Computed values

Q: What does PBEsol give for tetragonal MgCd$_2$Mn$_3$Te$_6$ (P4/mmm, no. 123) (under 2 GPa pressure)?
A: The total magnetic moment per atom is 1.1 μB/atom.

Task: estimate the PBE result for monoclinic ordered Sn$_{0.5}$Si$_{0.5}$S$_2$ (P2, no. 3).
Answer: mass per unit volume 2.946 g/cm^3, mean nearest-neighbor separation 2.231 angstrom, lattice constant a 7.092 angstrom, b 5.926 angstrom, lattice parameter c 11.07 angstrom and conventional unit cell angle β 90.50 deg

Task: estimate the LDA result for monoclinic CrTi$_2$VC$_4$ (C2/m, no. 12).
Answer: density of states within about 0.2 eV of the Fermi energy 0.473 states/eV per atom

Q: What does mBJ give for monoclinic LuYSi$_2$O$_7$ (C2/c, no. 15)?
A: The CBM effective mass is 2.10 m_0.

Task: estimate the PBEsol result for trigonal MoFeNi (P3m1, no. 156).
Answer: ρ$_{0λ}$ averaged over transport directions 6.246 10⁻¹⁶ Ω m², (ρλ)_ab 4.998 10⁻¹⁶ Ω m² and bulk resistivity × MFP, c direction 12.48 10⁻¹⁶ Ω m²

Q: What does r2SCAN+rVV10 give for Mn2CoAuP2 (Pmn21) (remark: doubtful: it includes the strain energy of another functional's geometry)?
A: The E$_{form}$ is -0.2 eV/atom.

Q: What does PET-MAD-S 1.6 (machine-learned potential) give for trigonal Ga$_3$SbAs$_2$ (P3m1, no. 156) (remark: without LO-TO splitting)?
A: The maximum zone-center phonon frequency (no LO-TO splitting) is 260 cm^-1.

Task: estimate the PBE result for monoclinic Mo$_{12}$Pt$_2$AgAl (P2/m, no. 10) (-3% biaxial strain in (010), no Poisson relaxation).
Answer: mean nearest-neighbor separation 2.499 angstrom, shortest bond length from Al to its first coordination sphere 2.679 angstrom and first-shell Al bond distance (max.) 2.775 angstrom

Task: estimate the r2SCAN+rVV10 result for trigonal In$_2$Ga$_3$AlN$_6$ (P3m1, no. 156).
Answer: V/N 12 Å^3/atom

Q: What does PBEsol give for orthorhombic GeSc$_2$SeTe$_3$ (Imm2, no. 44) (remark: doubtful: the gap is so narrow that the bands may be crossed or inverted)?
A: The theoretical minimum direct band gap is 0.158 eV.

Q: What does PBE+D3(BJ) give for monoclinic Hg$_3$S$_2$Te (C2, no. 5) (C2 ordered phase, 13% dissimilar pairs) (remark: doubtful)?
A: The E$_{form}$ is -0.2 eV/atom.

Task: estimate the WC result for MgO (Fm-3m).
Answer: theoretical minimum direct band gap 4.237 eV
Experimentally, it has a band gap of 7.8 eV (magnesia).